Simulation summary

Crystal & Case & Method & Remark & Shortest Zn-Cu distance from the solute [Å] & Bader charge of the Zn solute [e] & Voronoi volume of the Zn solute [Å³] \\
\hline
Zn at the Σ13 (431)[-111] symmetric tilt grain boundary in fcc Cu & most stable site, one solute atom per 0.98 nm² & r²SCAN & - & 2.52 & 0.31 & 14.0 \\
Zn at the Cu(001)/TiN(001) coincidence interface & most stable site, one solute atom per 0.83 nm², matched at 13:9 surface cells, rotated by 33.7°, TiN strained by 1.5% and 1.5% & r²SCAN & an idealized interface, with no sites tried inside the TiN & 2.47 & 0.32 & 13.6 \\